First-principles data

nonpolar o-phase (Pbcn) ZrO2 (111) film with 5 layers of metal ions and vacuum on both sides, hkl in the 5.0 × 5.6 × 5.2 Å cell setting, 4 H2O/48 Å² adsorbed on each face
functional: one-shot HSE06 on r2SCAN+rVV10 orbitals and geometries
remark: this method missed its lab check; the Pbcn crystal isn't quite a minimum; some molecules are loosely bound and turn easily; sensitive to the arrangement of H; the k-mesh can miss a band edge
ionization energy (IE) from the bulk VBM to the mean vacuum level of the two faces: 7.94 eV

free-standing HfO2 slab (parent phase: polar orthorhombic Pca21, orientation: (100), cation layers: 2), polar axis: c, adsorbed H2O: 2 per face, cell area: 25 Å²
functional: r2SCAN+rVV10
remark: not checked against measurements; sensitive to the arrangement of H; the k-mesh can miss a band edge
ionisation energy (mean of both faces): 6.35 eV
electron affinity referenced to the mean vacuum level of the two surfaces: 1.09 eV
calculated electronic band gap (counting any surface states): 5.25 eV

free-standing Hf0.5Zr0.5O2 slab (parent phase: polar orthorhombic Pca21, orientation: (110), cation layers: 8), polarization along the c axis, alternating Hf/Zr layers, coverage of 3 HCl per 37 Å² on each surface
functional: r2SCAN+rVV10
remark: not checked against measurements; sensitive to the arrangement of H; the k-mesh can miss a band edge
ionisation energy (mean of both faces): 8.20 eV
electron affinity referenced to the mean vacuum level of the two surfaces: 4.09 eV
calculated electronic band gap (counting any surface states): 4.10 eV